one H atom filling a single Si vacancy 1.6 Å beneath the Ni/Si-terminated (010) facet of NiSi (b < a < c, H at the edge of the vacancy, including the vacancy formation energy) was studied in rev-vdW-DF2 (remark: metastable, as a structure with a displaced host atom lies lower), where its H height above the topmost atoms of the clean surface equals 0.54 angstrom, its off-centre displacement of the hydrogen atom equals 2.20 angstrom, its minimum H–Ni interatomic distance equals 1.60 angstrom, its H Bader charge equals -0.23 e and its largest shift in a host atom's position equals 0.75 angstrom.

Within rev-vdW-DF2, interstitial H in the subsurface of Si-terminated TaSi<sub>2</sub>(10-12) (hydrogen overlayer of 9.8 atoms/nm² (10 per cell), most loosely bound atom at its most stable interstitial site 2.15–4.3 Å deep, others left adsorbed) is found to have a H height above the topmost atoms of the clean surface of -3.43 angstrom, a minimum H–Si interatomic distance of 1.85 angstrom, a minimum H–Ta interatomic distance of 1.90 angstrom, a r(H···H) to the closest other H in the layer of 4.43 angstrom and a H Bader charge of -0.53 e.